Calculations on W2Pt4Cu in I4/mmm with r2SCAN yield an atomic volume of 15 Å³/atom.